MnSc2TeO8 (Cmmm, No. 65) by r2SCAN+U => volume per atom 11.2 Å3/atom
Hf2Fe3Si (P6_3/mmc, No. 194) by r²SCAN => volume per atom 14.2 Å3/atom
Hf4Fe5Al (P4/mmm, No. 123) by r²SCAN => volume per atom 15.0 Å3/atom
CuPdPt2O6 (Cmmm) by r2SCAN+U => volume per atom 11.1 Å3/atom
Rb3LiPtO4 (C2/c, No. 15) by r²SCAN => volume per atom 18.0 Å3/atom
La4NiGa (C2/c, No. 15) by r²SCAN => volume per atom 29.4 Å3/atom
Eu2O2S (P-3m1, No. 164) by r²SCAN => volume per atom 17.6 Å3/atom
Tl2ReCl6 (Fm-3m) by r2SCAN+rVV10 => volume per atom 25.7 Å3/atom
Pu2O2Se (P-3m1) by r²SCAN => volume per atom 19.0 Å3/atom
Ni3Pt (P4/mmm, No. 123) by r²SCAN => volume per atom 11.9 Å3/atom
YMnC2 (Cmcm, No. 63) by r²SCAN => volume per atom 12.1 Å3/atom
KLiMn(CO3)(PO4) (P2_1, No. 4) by r2SCAN+U => volume per atom 13.4 Å3/atom
SrMg2Ag (Cmcm, No. 63) by r²SCAN => volume per atom 27.1 Å3/atom
Ca2Pd5Bi3 (Cmc21) by r²SCAN => volume per atom 21.6 Å3/atom
La2MnNiSi4 (Amm2) by r²SCAN => volume per atom 18.8 Å3/atom
Bi2CuIrO8 (Cmmm, No. 65) by r²SCAN => volume per atom 12.4 Å3/atom